{"formula": "bare Ir(111)", "case": "ordered monolayer of the thiol C2H6S (R-SH → RS* + ½ H2, R = ethyl), 5.24 molecules per nm², 1 per cell", "xc": "BEEF-vdW on rev-vdW-DF2 geometries", "remark": "not checked against measurements; a thicker slab probably binds a little more strongly", "reaction energy per molecule (from the uncoated surface and the gas, negative if favourable) [eV]": -1.32}